Compound & Symmetry & Case & Functional & Remark & Result & experimental value \\
\hline
LaO (lanthanum oxide) & I-43m, cubic & - & DFT-r2SCAN & - & energy of formation -3.00 eV/atom & - \\
Pb3SSe2 & P-1 & neutral Pb interstitial, 24-atom cell, from the pure elements & PET-OMat-S (machine-learned potential) & - & defect formation energy 2.48 eV & - \\
Sc-Ag-Zn-Ga compound Sc4Ag2ZnGa & R-3m, rhombohedral & (11-20) slab, 4.7 Å thick & DFT (LDA) & - & work function 3.95 eV & - \\
CdGa2HfO6 (cadmium gallium hafnium oxide) & P-3m1, trigonal & (10-10) slab, 5.9 Å thick & DFT (LDA) & doubtful: it includes the strain energy of another functional's geometry & surface energy 0.88 J/m2 & - \\
CdHgTe2 (cadmium mercury telluride) & P3m1, trigonal & (11-20) slab, 4.6 Å thick & DFT-PBEsol & - & surface energy 0.17 J/m2 & - \\
La-Pd-Ga-Al compound LaPdGaAl2 & Imm2, orthorhombic & - & DFT-PBEsol & - & computed band gap 0.00 eV & - \\
Mg-Cu compound MgCu5 & R32, rhombohedral & (10-10) slab, 5.2 Å thick & DFT-PBEsol & - & computed band gap 0.00 eV & - \\
pyrite-type SnO2 & Pa-3 & Ir substituting for Sn, 1 in 8 & DD-r2SCANH & - & net spin moment of the cell 1.001 μB & - \\
Hf-In compound Hf2In5 & - & thin (100)-oriented layer, approx. thickness 10 Å, Zn instead of the outermost In & DFT-PBEsol & - & work function 3.98 eV & - \\
Zr3PtN (zirconium platinum nitride) & Cmcm, orthorhombic & neutral Zr vacancy (14-fold site), simulation box of 30 atoms & DFT-r2SCAN & - & largest shift of a host atom 0.175 Å & - \\
Sr-Ca-Zn compound Sr3Ca4Zn & P4/mmm, tetragonal & neutral Ca-on-Sr antisite defect (site 2 of 2), simulation box of 32 atoms & DFT-HSE06 & - & density of states within about 0.4 eV of the Fermi level 0.929 states/eV per atom & - \\
Pt-Ni-Sn compound PtNi6Sn & P-6m2, hexagonal & neutral interstitial O, supercell size: 24 atoms, reference: pure elements & r2SCAN+rVV10 & doubtful: it includes the strain energy of another functional's geometry & defect formation energy 0.79 eV & - \\
Al2Te2ClI & Cm & neutral Cl vacancy, 36-atom cell, from the pure elements & HSE06+D3(BJ) & doubtful: it includes the strain energy of another functional's geometry & defect formation energy 3.68 eV & - \\
Li2SnPb3Cl10 (lithium tin lead chloride) & P1, triclinic & - & DFT-PBEsol & - & density 4.083 g/cm³; mean distance to the nearest neighbour 2.577 Å; lattice constant a 6.662 Å; lattice constant b 7.649 Å; lattice constant c 10.19 Å; mean distance from Sn to its 6 nearest neighbours 2.831 Å & - \\
SrCaU2O8 (strontium calcium uranium oxide) & P2/m, monoclinic & Cl substituting for O (site 2 of 4), 1 in every 16 substituted & DFT-HSE06 & - & computed widest gap near the Fermi level 1.896 eV; computed gap between filled and empty levels 1.054 eV; net spin moment of the cell 1 μB; largest spin moment on one atom 0.759 μB & - \\
BiIn2GaS6 & P21/m & (010) surface, 7.6 Å film & HISS+SOC & - & computed band gap 2.97 eV & - \\
Zr-Mo-Rh compound Zr2MoRh & P4/mmm, tetragonal & neutral Zr-on-Rh antisite defect, simulation box of 32 atoms & r2SCAN+D3(BJ)-ATM+SOC & - & density of states within about 0.4 eV of the Fermi level 0.790 states/eV per atom & - \\
Ni2Zr2GeSb & Fdd2, orthorhombic & Hf substituting for Zr, 1 in every 8 substituted & AM05 & doubtful: it includes the strain energy of another functional's geometry & substitution energy 0.20 eV & - \\
SnSrSeTe & Pmm2, orthorhombic & neutral Sn-on-Te antisite defect, simulation box of 32 atoms & DFT-PBEsol & doubtful: the moment doesn't fit the electron count, so bands are partly filled on this k-mesh & net spin moment of the cell 1 μB; largest spin moment on one atom 0.368 μB & - \\
(010)-oriented CdCu2GeSe4 surface & Pmn21, orthorhombic & 13.7 Å thick & DFT-HSE06 & - & computed band gap 1.02 eV & bulk CdCu2GeSe4 (wurtz-stannite, Pmn21): band gap 1.2 eV (300 K, direct) \\
Be8Se7O & P3m1, trigonal & - & DFT-r2SCAN & - & density 4.235 g/cm³; mean distance to the nearest neighbour 2.052 Å; lattice constant a 7.082 Å; lattice constant c 5.786 Å; mean distance from O to its 4 nearest neighbours 1.780 Å; mean distance from Se to its 4 nearest neighbours 2.237 Å & - \\
KNa7O4 & Imm2 & - & SevenNet-0+D3(BJ) (machine-learned potential) & - & volume 17.1 Å³/atom & - \\
2H-NbSe2 & P63/mmc & I substituting for Se, 1 in 16 & HSE06+D3(BJ) & - & substitution energy -0.56 eV & - \\
rock salt ScN & Fm-3m, cubic & Ge substituting for Sc, 1 in every 27 substituted & MACE-MPA-0 (machine-learned potential) & - & substitution energy 5.16 eV & - \\